Simulation summary

According to r²SCAN+rVV10, Zr2CuSb3 (space group P-4m2) has an average formation energy E_f for a vacancy set of 1.96 eV. At the DFT-PBEsol level, Mg15Hf48GeN16 (space group Fmm2) shows a heat of formation of -0.75 eV atom⁻¹. According to hybrid DFT (HSE06), NdSiS3 (space group P2_1/c) has a density of 3.96 g/cm3 and an energy above the convex hull of competing phases of 27 meV/atom. According to DFT (r2SCAN), LaZn2PN4 (space group I-42m) has a V/N of 11.9 Å3/atom.